Calculated properties

rev-vdW-DF2 predicts that Zr(CH3)Cp2 adsorbed on Al-terminated D023-ZrAl3(110) has a shortest bond from adsorbate Zr to surface Al of 2.93 Å, a shortest bond from adsorbate C to surface Al of 2.20 Å, a longest Zr-C bond length within the adsorbate of 2.53 Å, a Zr-H bond length within the adsorbate of 2.11 Å and a longest C-C bond length within the adsorbate of 1.43 Å.